When Li_{Si} (site 5 of 5) in trigonal silicon carbide (SiC) in P3m1 (substitution level 1/35) is calculated with HLE17, the net spin magnetisation per cell is 3 Bohr magnetons and the highest spin moment of any atom is 0.427 Bohr magnetons.

When orthorhombic Rb2VCl3F(1 0 0) in Immm (slab thickness = 8.4 Å) is calculated with HSE (remark: not the ground state), the mean nearest-neighbour (NN) spacing is 2.581 Å, the slab thickness between the outermost nuclei is 6.656 Å and the minimum nearest-neighbour distance is 2.002 Å.

When orthorhombic Ca2Zn3Ge(1 1 0) in Pmc2_1 (slab thickness = 3.8 Å) is calculated with HISS (remark: doubtful: it includes the strain energy of another functional's geometry), the surface energy per unit area is 1.12 J/m².

When hexagonal Y3NiZn2Al3 in P-62m is calculated with SevenNet-0 (machine-learned potential) (remark: without LO-TO splitting), the ω_max(Γ) is 290 cm⁻¹.

When a two-dimensional crystal of monoclinic LuSbI6 in C2 (number of layers: 1) is calculated with HISS, the theoretical electronic band gap is 3.65 eV.

We ran r²SCAN on rhombohedral Ge4S6SeTe in R3m and found that its volume is 21.2 Å³ per atom.

When HfNiAl in P-62m is calculated with r²SCAN, the formation energy is -0.68 eV/atom.

When the (110) surface of Li2SiO3 in Cmc21 (4.7 Å film) is calculated with HSE06@PBE, the EA is 1.47 eV.

When monoclinic Sr2Ag2ZrS5(0 1 0) in C2/m (slab thickness = 7.7 Å) is calculated with TASK, the EA is 2.82 eV.

When cubic VAl12(0 0 1) in Im-3 (slab thickness = 3.8 Å) is calculated with PET-OMat-S (machine-learned potential), the surface energy per unit area is 1.16 J/m².

We ran GGA-PBEsol on tetragonal Ti3Ru2Cu in P4/mmm (remark: without LO-TO splitting) and found that its ω_max(Γ) is 316 cm⁻¹.

When InNiBi in F-43m is calculated with r²SCAN, the volume is 21.7 Å³ per atom.